First-principles data

| compound | symmetry | system | method | remark | result |
|---|---|---|---|---|---|
| 4H-carborundum | P63mc, hexagonal | aluminum-scandium pair (Al_Si–Sc_Si), 4H polytype, charge -1, spin 1/2, on the hexagonal site of Si and the quasi-cubic site of Si, about Cs symmetry, nucleus: Si with 4 C at 1.83 to 1.88 Å, 1.83 Å from the atom with the most spin, mean of 2 alike | DD-PBE0 on HSE06 geometries | - | Voronoi spin population of the atom 0.004 electrons |
| HfZrO4 | Pc | Au on Hf's site, polar orthorhombic phase, Hf and Zr in alternate (001) planes, charge -2, spin 1/2, about C1 symmetry, nucleus: O with 1 Hf at 2.01 Å, 1 Zr at 2.10 Å and 1 Au at 2.16 Å, 2.16 Å from the atom with the most spin | hybrid DFT (HSE06) | - | principal component of A(¹⁷O) with the smallest absolute value -52.2 MHz; ¹⁷O A-tensor eigenvalue of intermediate magnitude -52.8 MHz; largest-magnitude principal value of the ¹⁷O hyperfine tensor -109 MHz; core contribution to the ¹⁷O Fermi contact term 15.1 MHz |
| bare (001) face of silicon in its (2×1) phase | - | reaction SiHCl3(g) → SiCl3* + H* (dissociative adsorption) at facing atoms of two dimer rows (bare Si and bare Si), computational cell spanning 2.36 nm^2 | r2SCAN+rVV10 | not checked against measurements; a bare dimer is flat rather than buckled in some state | adsorption energy prior to reaction (negative values indicate binding) -0.43 eV; ΔE_rxn (separated reactants → product) -2.24 eV |
| Hf-site In near the a-HfO2/a-InGaZnO4 interface | - | 5.7 Å deep in the a-HfO2 layer measured from interface 1, bonded to 7 O | TASK | one site in one model; involves a charge at which the stack's own anions bond to each other; not converged with the cell's size; the same calculation in HSE06 missed its lab check | effective U for charge state 0 -0.85 eV |
| cubic MgZn7Se8 | F-43m, cubic | beryllium-on-magnesium substitution, ordered alloy, chemical potentials referenced to the elemental phases | rev-vdW-DF2 with HSE06 band edges | not checked against measurements | midgap formation energy 0.80 eV; thermodynamically stable charge state at E_F = E_VBM + E_g/2 0.00 e |
| excess Rh atom in non-crystalline SrTiO3 | - | q = +2 e, Fermi level in mid-gap, arithmetic mean over the global-minimum sites of the cells | DFT (r2SCAN) | not checked against measurements; a learned potential made the glass | formation energy in the Rh-rich limit (bulk Rh reference) 1.58 eV; insertion energy relative to an isolated Rh atom -3.82 eV |
| aqueous cleavage of the Si-N bond of SiCl(OH)2-NHSiH3 (a cluster model of nitride with leftover Cl) by F⁻ with NH4⁺ | - | associative route in 1 M pre-associated etchant with 3 extra explicit solvent waters | LC-ωPBE-D3(BJ)/SMD//B3LYP-D4 | this method missed its lab check | Gibbs free energy of the third intermediate (adduct) relative to the separated reactants at 25 °C 18.7 kJ/mol; Gibbs free energy of the fourth transition state (Si-N bond cleavage) relative to the separated reactants at 25 °C 29.5 kJ/mol; relative free energy of the product complex (PC) at 25 °C, with the sum of the isolated reactants set to zero -9.2 kJ/mol |
| Ta3N5 with an amorphous structure | - | reaction Ta-N + H2S → Ta-SH + H-N of one molecule with one Ta-N bond, lowest value found among bonds of this type | r2SCAN+rVV10 | barely checked against measurements; a learned potential made the glass; probably about 0.2 eV too low, to judge by coupled cluster on molecules; the search is unsure in glasses with a metal; the molecule may have easier ways to react; the attacked bond doesn't fully break | ΔE‡ (relative to the separated gas molecule and glass) 1.83 eV |
| reaction Al(iPr-amd)(CH3)2* → Al(iPr-amd)(CH3)* + CH3* on Co(0001) | - | iPr-amd: N,N'-diisopropylacetamidinate | harmonic transition-state theory on rev-vdW-DF2 | this method missed its lab check on barriers; no saddle, as the path falls straight to the products | log10 of the forward rate constant in s⁻¹ at 200 °C 8.7; log10 of the forward rate constant in s⁻¹ at 300 °C 8.8; log10 of the forward rate constant in s⁻¹ at 400 °C 8.8; log10(k_rev/s⁻¹) at 300 °C, per site at unit coverages 2.7; log10 of the reactive sticking coefficient at 300 °C -0.7 |
| the reaction Ru(acac)2(CO)2* + O* → Ru(acac)2(CO)* + CO2* on Ru(10-11) | - | acac: acetylacetonate | optB88-vdW//rev-vdW-DF2 | this method puts whole depositions too far uphill | reaction energy E_rxn, non-interacting separate adsorbates 0.34 eV |
| amorphous SiO2 with 4.1 OH per nm² | - | band of the symmetric C-H stretch of CH2 bonded to C and Si (one mode per cell) at the reacting site before the step O-H* + O-Si(nPr)Cl2* → (O)2Si(nPr)Cl* + HCl (earlier: Si(nPr)Cl3 binds at O-H and loses Cl as HCl), 1.5 nm² cell | rev-vdW-DF2 | one small patch, and a learned potential made the glass | average length of the stretching bonds 1.108 angstrom |
| D1a WNi4 | - | (110) single crystal, transport along [001], fully diffuse surface scattering (p = 0) | r2SCAN + a Boltzmann size-effect model | not checked against measurements; its bulk resistivity comes from a calculation that missed its lab check | electrical resistivity at T = 295 K for a square cross-section interconnect line with 5 nm width 33.4 μΩ cm; electrical resistivity at T = 295 K for a square cross-section interconnect line with 10 nm width 25.6 μΩ cm; electrical resistivity at T = 295 K for a square cross-section interconnect line with 20 nm width 21.7 μΩ cm |
| amorphous Ga-Zn oxide (Ga:Zn = 2:1) | - | O atom (bonded to 2 Ga and 1 Zn; 3.57 Å from the defect) at an O vacancy (charge +2; the missing O was bonded to 2 Ga and 1 Zn; nearest metals Ga at 1.9 Å, Ga at 2.2 Å, Zn at 2.5 Å, Ga at 3.4 Å and Ga at 3.5 Å) | DFT (r2SCAN) | such values missed their lab check; a learned potential made the glass | ¹⁷O NMR quadrupolar coupling parameter C_Q 5.38 MHz; quadrupolar asymmetry 0.61 |
| amorphous 10:1:1 indium-gallium-zinc oxide | - | In atom (with a share of the trapped electrons; neighbours O at 2.09, 2.19 and 2.26 Å; nearest metal Ga at 2.71 Å; 2.02 Å from the defect) at an O vacancy holding one H (charge -1; as H on metal; the missing O was bonded to 4 In; nearest metals In at 2.0 Å, In at 2.5 Å, In at 2.5 Å, Ga at 2.7 Å and In at 3.2 Å) | HSE06 on r2SCAN geometries | such values missed their lab check, which had only other elements; a learned potential made the glass; it may ionize in a larger cell; metals trap two of the electrons, and in HSE06 such forms are almost never as stable as charge +1; includes a lasting rearrangement of the glass | nuclear quadrupole interaction constant C_Q(¹¹⁵In) -333 MHz; quadrupolar asymmetry 0.62 |
| pristine Cu(111) | - | surface Cu atom (bonded to 9 Cu, and to Cl and Al of the adsorbate; 0.1 Å above the adsorbate-free surface's top heavy atom) beside the adsorbed product of the step AlCl3 → AlCl2* + Cl*, 1.14 nm⁻² coverage | RPBE ΔSCF on r2SCAN+rVV10 geometries | its lab check passed, but had no case like this; the product may have lower forms | Cu 2p3/2 binding energy (referenced to the Fermi level, calibrated to one measured line) 932.54 eV; ΔE_B(Cu 2p3/2) relative to the substrate line -0.27 eV |
| rhombohedral bismuth triselenide | R-3m, rhombohedral | lanthanum-on-bismuth substitution, under the most favourable growth conditions for the dopant, Δμ_La = -4.78 eV and Δμ_Bi = 0 eV relative to the elemental phases | r2SCAN+rVV10 with HSE06 band edges | not checked against measurements | formation energy in the 0 charge state with the Fermi level at the valence band maximum 0.52 eV; midgap formation energy 0.52 eV |
| rutile GeO2 | P42/mnm | Ti migration by the interstitial mechanism, path: the lowest for long-range travel along one line, charge +2 | DD-r2SCAN | not checked against measurements | activation energy for migration 1.75 eV; ΔV_m (> 0 if the migration barrier rises under compression) -6.8 Å^3; rate of change of the diffusion barrier with equibiaxial tensile strain in the (001) plane 24 meV/%; lowest (signed) strain coefficient of the migration energy among orientations, under uniaxial tension along [100] -74 meV/%; largest (most positive) strain coefficient of the migration energy among orientations, under uniaxial tension along [100] 86 meV/% |
| the aqueous cleavage of the Si-N bond of Si(OH)3-NHSiH3 (a cluster model of silicon nitride) by HF2⁻ | - | 2 further explicit waters, etchant at 1 mol/L, associative path | DLPNO-CCSD(T)/CBS//B3LYP-D4 plus ωB97M-V/SMD solvation | this method missed its lab check; ωB97M-V's Si-N barriers are far below those from measured etch rates | Δ‡G at 25 °C (greatest increase from the reactants or any preceding local minimum) 60.8 kJ/mol; log10 of the pseudo-first-order Eyring rate constant per bond in s⁻¹ at 25 °C and 1 mol/L etchant 2.1 |
| amorphous 2:1:2 indium-gallium-zinc oxide | - | H atom (of a hydroxyl; nearest O at 1.004 and 1.64 Å; its O has Ga at 1.96 Å (which has 5 O), In at 2.26 Å (6 O), In at 2.26 Å (6 O)) at interstitial H (charge +1; as a hydroxyl; nearest metals Ga at 2.5 Å, Ga at 2.5 Å, Zn at 2.6 Å, In at 2.7 Å and In at 2.7 Å) | HSE06 on r2SCAN geometries | such values missed their lab check, which had only other elements; a learned potential made the glass; includes a lasting rearrangement of the glass | NQCC C_Q for ²H 0.184 MHz; quadrupolar asymmetry 0.04 |
| the aqueous cleavage of the Si-O bond of Si(OH)2-O in the ring Si(OH)2O(SiH2O) (a cluster model of strained SiO2) by H3PO4 | - | 3 further explicit waters, etchant at 1 mol/L, associative path | ωB97M-V/SMD//B3LYP-D4 | this method missed its lab check | gas-phase electronic contribution to ΔG‡ at 25 °C -154.4 kJ/mol; contribution of implicit solvation to the free energy of activation at 25 °C 108.9 kJ/mol; ΔZPE‡ at 25 °C 10.5 kJ/mol; thermal enthalpy term in the activation free energy at 25 °C -4.2 kJ/mol; −TΔS‡ at 25 °C 63.0 kJ/mol |
| amorphous 2:3:1 indium-gallium-zinc oxide | - | O atom (bonded to 1 In, 2 Ga and 1 Zn; 2.84 Å from the defect) at interstitial H (charge +1; as a hydroxyl; nearest metals Zn at 2.3 Å, Zn at 2.4 Å, Ga at 2.4 Å, Ga at 2.5 Å and In at 3.0 Å) | DFT (r2SCAN) | such values missed their lab check; a learned potential made the glass | ¹⁷O NMR quadrupolar coupling parameter C_Q -2.56 MHz; quadrupolar asymmetry 0.20 |
| pristine W(110) | - | C atom (in C5H15N2Si; bonded to 3 H and N; one of 4 alike) of reacted SiMe2(NMe2)2 (split into C5H15N2Si (on W) and CH3 (on W)), 0.88 nm⁻² coverage | PBEsol ΔSCF on r2SCAN+rVV10 geometries | not checked against measurements; other products may be lower; the hole is probably overscreened in this small cell; a charge-transfer final state, so the main line may lie higher | C 1s CLS (reference: C bonded to 3 H and N in gaseous BDMADMS, adsorbate-free surface WF added) -0.05 eV |
| non-polar orthorhombic (Pbcn) HfO2 with Eu on 6.25% of the cation sites and compensating vacancies on 1.56% of the O sites | - | stress-free, one quasi-random Hf30Eu2O63 cell | HSE06 on r2SCAN+rVV10 geometries | not checked against measurements; 4f levels left out | top of the occupied states relative to that of the polar Pca2_1 phase, anion-aligned -0.27 eV; conduction band minimum relative to that of the polar Pca21 phase (aligned at the anions) -0.21 eV |
| the aqueous cleavage of the Si-O bond of SiF3-OSiH3 (a cluster model of SiO2) by acid hydrolysis with H3O⁺ | - | 6 further explicit waters, etchant at 1 mol/L, associative path | ωB97M-V/C-PCM//B3LYP-D4 | this method missed its lab check; the change with temperature is unreliable; rough, as its top isn't a saddle; probably too high, as the hydronium must stay beside the bond | log10 of the pseudo-first-order Eyring rate constant per bond in s⁻¹ at 80 °C and 1 mol/L etchant 3.0; log10 of the pseudo-first-order Eyring rate constant per bond in s⁻¹ at 160 °C and 1 mol/L etchant 3.1 |